With DFT-r2SCAN, we obtain for PdPtGe₂S₄Se₂ [Cm] (remark: doubtful: it includes the strain energy of another functional's geometry) a formation energy referenced to the C2/m phases of PtGeS₂Se and PdGeS₂Se of -0.694 meV/atom.